Simulation summary

crystal  space group  method  result
SrAg2RuF8  P2/m  DFT (r2SCAN)  EFG Vzz (Ag) 8.83 ×10²¹ V/m²; η of the EFG at Ag 0.03; EFG Vzz (Sr) -7.14 ×10²¹ V/m²; η of the EFG at Sr 0.74; modulus of the strontium nuclear quadrupole coupling e²Qq/h 52.6 MHz; highest zero-field quadrupole resonance frequency of the Sr nuclei 8.38 MHz
Rb2HgPdI6  I4/mmm  r2SCAN+rVV10  EFG Vzz (Rb) -0.36 ×10²¹ V/m²; η of the EFG at Rb 0.00; modulus of the rubidium nuclear quadrupole coupling e²Qq/h 1.17 MHz; highest zero-field quadrupole resonance frequency of the Rb nuclei 0.584 MHz
Cs2KRhF6  Fm-3m  DFT (r2SCAN)  EFG Vzz (Cs) 0.00 ×10²¹ V/m²; EFG Vzz (K) 0.00 ×10²¹ V/m²; EFG Vzz (Rh) 0.00 ×10²¹ V/m²; EFG Vzz (F) 13.8 ×10²¹ V/m²; η of the EFG at F 0.00
FrHS2O7  P-1  DFT (r2SCAN)  EFG Vzz (Fr) -7.73 ×10²¹ V/m²; η of the EFG at Fr 0.86; EFG Vzz (H) 2.34 ×10²¹ V/m²; η of the EFG at H 0.15; modulus of the hydrogen nuclear quadrupole coupling e²Qq/h 0.162 MHz; highest zero-field quadrupole resonance frequency of the H nuclei 0.127 MHz
CaRhPd2B  P4/mmm  DFT (r2SCAN)  EFG Vzz (Pd) -5.24 ×10²¹ V/m²; η of the EFG at Pd 0.91; modulus of the palladium nuclear quadrupole coupling e²Qq/h 83.6 MHz; highest zero-field quadrupole resonance frequency of the Pd nuclei 22.5 MHz; EFG Vzz (B) -0.38 ×10²¹ V/m²; η of the EFG at B 0.00
CsTlTiO3  Cmcm  DFT (r2SCAN)  EFG Vzz (Ti) 0.71 ×10²¹ V/m²; η of the EFG at Ti 0.63; modulus of the titanium nuclear quadrupole coupling e²Qq/h 4.24 MHz; highest zero-field quadrupole resonance frequency of the Ti nuclei 0.871 MHz
AlB2-type CaSi2  P6/mmm  DFT (r2SCAN)  EFG Vzz (Ca) -0.01 ×10²¹ V/m²; EFG Vzz (Si) -2.13 ×10²¹ V/m²; η of the EFG at Si 0.00
C12H20N6O8S2Zn  C2/m  r2SCAN+rVV10  EFG Vzz (Zn) -2.75 ×10²¹ V/m²; η of the EFG at Zn 0.23; modulus of the zinc nuclear quadrupole coupling e²Qq/h 8.11 MHz; highest zero-field quadrupole resonance frequency of the Zn nuclei 2.41 MHz; EFG Vzz (S) 21.2 ×10²¹ V/m²; η of the EFG at S 0.09
ThCuPO  P4/nmm  DFT (r2SCAN)  EFG Vzz (Th) 10.4 ×10²¹ V/m²; η of the EFG at Th 0.00; modulus of the thorium nuclear quadrupole coupling e²Qq/h 784 MHz; highest zero-field quadrupole resonance frequency of the Th nuclei 235 MHz; EFG Vzz (Cu) 0.24 ×10²¹ V/m²; η of the EFG at Cu 0.00
Cs2VI2Cl4  Immm  r2SCAN+U+rVV10  EFG Vzz (Cl) 10.4 ×10²¹ V/m²; η of the EFG at Cl 0.20; modulus of the chlorine nuclear quadrupole coupling e²Qq/h 20.6 MHz; highest zero-field quadrupole resonance frequency of the Cl nuclei 10.4 MHz
SrAuVTe3  P21/m  r2SCAN+rVV10  EFG Vzz (Sr) 2.69 ×10²¹ V/m²; η of the EFG at Sr 0.67; modulus of the strontium nuclear quadrupole coupling e²Qq/h 19.9 MHz; highest zero-field quadrupole resonance frequency of the Sr nuclei 3.19 MHz; EFG Vzz (V) 1.60 ×10²¹ V/m²; η of the EFG at V 0.29
CsCu4Cl7  Pmn21  r2SCAN+U+rVV10  EFG Vzz (Cs) -1.44 ×10²¹ V/m²; η of the EFG at Cs 0.69; modulus of the cesium nuclear quadrupole coupling e²Qq/h 0.119 MHz; highest zero-field quadrupole resonance frequency of the Cs nuclei 0.024 MHz
La3ZnSn3  C2/m  DFT (r2SCAN)  EFG Vzz (Zn) 1.22 ×10²¹ V/m²; η of the EFG at Zn 0.76; modulus of the zinc nuclear quadrupole coupling e²Qq/h 3.61 MHz; highest zero-field quadrupole resonance frequency of the Zn nuclei 0.992 MHz
Mo2MnFe5B2  P4/mbm  DFT (r2SCAN)  EFG Vzz (Mo) 6.48 ×10²¹ V/m²; η of the EFG at Mo 0.40; modulus of the molybdenum nuclear quadrupole coupling e²Qq/h 3.45 MHz; highest zero-field quadrupole resonance frequency of the Mo nuclei 1.00 MHz; EFG Vzz (Mn) -1.95 ×10²¹ V/m²; η of the EFG at Mn 0.66
KAuI2Br  I4/mmm  r2SCAN+rVV10  EFG Vzz (K) -0.113 ×10²¹ V/m²; η of the EFG at K 0.00; modulus of the potassium nuclear quadrupole coupling e²Qq/h 0.165 MHz; highest zero-field quadrupole resonance frequency of the K nuclei 0.083 MHz; EFG Vzz (I) 81.0 ×10²¹ V/m²; η of the EFG at I 0.04
RbCo2SbCl8  R-3  r2SCAN+U+rVV10  EFG Vzz (Rb) 1.69 ×10²¹ V/m²; η of the EFG at Rb 0.00; modulus of the rubidium nuclear quadrupole coupling e²Qq/h 5.45 MHz; highest zero-field quadrupole resonance frequency of the Rb nuclei 2.72 MHz; EFG Vzz (Co) 0.87 ×10²¹ V/m²; η of the EFG at Co 0.00